Computed values

DD-RSH-CAM predicts that calcium-site lanthanum (La_Ca) in orthorhombic CaAgSb in Pnma (remark: further charges may be stable) has a transition level above valence band (+1/0) of 0.40 eV and a transition level below conduction band (+1/0) of 0.02 eV. r²SCAN with HSE06 band edges gives Nd vacancy in RbNdMo2O8 in Pbcn (remark: further charges may be stable; 4f levels left out) a transition level above valence band (+1/0) of 0.83 eV, a transition level below conduction band (+1/0) of 4.30 eV, a transition level above valence band (0/-1) of 2.23 eV, a transition level below conduction band (0/-1) of 2.90 eV, a transition level above valence band (-1/-2) of 2.51 eV and a transition level below conduction band (-1/-2) of 2.62 eV.